Formula, Space group, Functional, Remark, Volume [Å³ per atom]
monoclinic Pb2Si3, "C2/m, no. 12", PBEsol, -, 26.7
cubic Ru2CrSi, "Fm-3m, no. 225", PET-OMat-S (machine-learned potential), not the ground state, 12.9